DFT results

Calculations on MnS (space group I-4m2) (biaxially strained by +2% in the (001) plane) with PET-OMat-S (machine-learned potential) (remark: doubtful) yield a strain-induced change in total energy of 2.811 meV/atom and an avg. in-plane stress (+ = tension) of 0.957 GPa.
Calculations on SSe3W2 (space group Cm) (biaxially strained by +1.6% in the (001) plane) with GFN1-xTB (tight binding) yield a strain-induced change in total energy of 5.988 meV/atom and an avg. in-plane stress (+ = tension) of 3.196 GPa.
With PET-OMat-S (machine-learned potential), we obtain for L10 FeNi (biaxially strained by +1% in the (110) plane) a strain-induced change in total energy of 1.339 meV/atom and an avg. in-plane stress (+ = tension) of 1.860 GPa.
With CHGNet 0.3.0 (machine-learned potential), we obtain for Rb4KNaAu2O2 (space group P4/mmm) (-1.5% biaxial strain in the (001) plane) a strain-induced change in total energy of 2.664 meV/atom and an avg. in-plane stress (+ = tension) of -0.801 GPa.
Calculations on O6TeW (space group R-3) (ε_biax = +3% in the (0001) plane, all other strains zero) with PET-OMat-S (machine-learned potential) yield a strain-induced change in total energy of 10.28 meV/atom and an avg. in-plane stress (+ = tension) of 4.098 GPa.
With DFT (PBEsol), we obtain for an atomically thin sheet of OPb (strained +0.75% along both in-plane axes) a strain-induced change in total energy of 0.782 meV/atom and an average in-plane stress (tensile positive) of 0.413 N/m.
With DFT (PBE), we obtain for BaHf2O6Sr (space group P4/mmm) ([001], [110] shear strain component = +4.5%) a strain-induced change in total energy of 7.811 meV/atom and a shear stress σs of 3.847 GPa.
Calculations on Al4NiPt3 (space group R3) (uniaxial strain ε = +1.5% along [11-20]) with PET-OMat-S (machine-learned potential) yield a strain-induced change in total energy of 1.996 meV/atom and a stress along the uniaxial loading direction (positive for tension) of 2.948 GPa.
Calculations on Al2GaN3 (space group P3m1) (biaxially strained by -0.5% in the (0001) plane) with PET-OMAD-S (machine-learned potential) yield a strain-induced change in total energy of 0.717 meV/atom and an avg. in-plane stress (+ = tension) of -2.170 GPa.
With DFT-LDA, we obtain for Pb5Se2Te3 (space group C2/m) (biaxially strained by +1% in the (001) plane) a strain-induced change in total energy of 2.028 meV/atom and an avg. in-plane stress (+ = tension) of 1.061 GPa.
Calculations on Ge3Ni3PtSi (space group Pm) (biaxially strained by -2.4% in the (001) plane) with PET-OMat-S (machine-learned potential) yield a strain-induced change in total energy of 10.20 meV/atom and an avg. in-plane stress (+ = tension) of -4.935 GPa.
With PET-OMAD-S+D3(BJ) (machine-learned potential), we obtain for GeN4Si2 (space group Pm) (uniaxial strain ε = -3% along [001]) a strain-induced change in total energy of 7.654 meV/atom and a stress along the uniaxial loading direction (positive for tension) of -7.223 GPa.